Simulation summary

* orthorhombic CoIn8V7O32 (Fmm2): r2SCAN meta-GGA ΔHf -2.12 eV atom⁻¹
* Ru2Rh (Cmcm): r2SCAN meta-GGA ΔHf -0.01 eV atom⁻¹
* monoclinic Sr16Sc31InO64 (Cm): r2SCAN meta-GGA ΔHf -3.57 eV atom⁻¹
* tetragonal Zr4MoZn3 (P4/mmm): r2SCAN meta-GGA ΔHf -0.26 eV atom⁻¹
* CuMg7Sc16O32 (P-43m): r2SCAN0 ΔHf -3.55 eV atom⁻¹
* tetragonal NiGa5 (I4/mcm): DFT (PBEsol) ΔHf -0.21 eV atom⁻¹
* cubic In4Sb3N (P-43m): r2SCAN meta-GGA ΔHf 0.01 eV atom⁻¹
* YSc3O6 (Ia-3): r2SCAN+rVV10 ΔHf -3.88 eV atom⁻¹
* TaRh6In5 (Cmmm): r2SCAN meta-GGA ΔHf -0.53 eV atom⁻¹
* CsBrO4 (I41/amd): r2SCAN+rVV10 ΔHf -0.49 eV atom⁻¹
* cubic SrFe31 (Fm-3m): r2SCAN meta-GGA ΔHf 0.15 eV atom⁻¹
* aluminate sodalite Ca4Al6O12S: r2SCAN meta-GGA ΔHf -3.25 eV atom⁻¹
* Pb15NbTe24 (P1): r2SCAN+rVV10 ΔHf -0.29 eV atom⁻¹
* tetragonal NaMg4Pd5 (P4/mmm): r2SCAN meta-GGA ΔHf -0.60 eV atom⁻¹
* LaCo4Ni (P-6m2): r2SCAN meta-GGA ΔHf 0.02 eV atom⁻¹
* tetragonal MnTaO4 (I41md): HSE06 hybrid DFT ΔHf -2.50 eV atom⁻¹
* orthorhombic BaTm2Te4 (Pnma): r2SCAN meta-GGA ΔHf -1.81 eV atom⁻¹
* monoclinic Sc11VW12O48 (P2/m): r2SCAN+U ΔHf -2.87 eV atom⁻¹
* monoclinic Sr7Mg16CdP16 (Cm), no spin: r2SCANh ΔHf -1.08 eV atom⁻¹
* Fe3O2(O2)3 (R-3m): r2SCAN+U ΔHf -0.90 eV atom⁻¹
* hexagonal Er5NiPb3 (P63/mcm): r2SCAN meta-GGA ΔHf -0.65 eV atom⁻¹
* monoclinic ZrNb2Te6 (C2/m): r2SCAN+rVV10 ΔHf -0.66 eV atom⁻¹
* La16Mo7TeO48 (Cm): HSE06 hybrid DFT ΔHf -2.87 eV atom⁻¹
* triclinic HgS2O7 (P-1): r2SCAN meta-GGA ΔHf -1.15 eV atom⁻¹
* orthorhombic AgMgInTe3 (C2221): r2SCAN+rVV10 ΔHf -0.55 eV atom⁻¹
* Mg3WO6 (R-3): r2SCAN meta-GGA ΔHf -2.75 eV atom⁻¹
* orthorhombic Ba2InSbTe5 (Pnma): r2SCAN meta-GGA ΔHf -1.11 eV atom⁻¹
* Hg3CdTe4 (P-43m): HSE06+D3 ΔHf -0.26 eV atom⁻¹
* Ba3Np2O7 (I4/mmm): r2SCAN meta-GGA ΔHf -3.30 eV atom⁻¹
* monoclinic Ca7AgV8O16 (C2): HSE06 hybrid DFT ΔHf -2.59 eV atom⁻¹
* trigonal InGa35N36 (P3m1): r2SCANh ΔHf -0.65 eV atom⁻¹
* monoclinic SrSeO3 (P21/m): optB86b-vdW ΔHf -2.04 eV atom⁻¹ [observed: SrSeO3 (phase not stated): formation enthalpy = -250.4 kcal/mol (298 K)]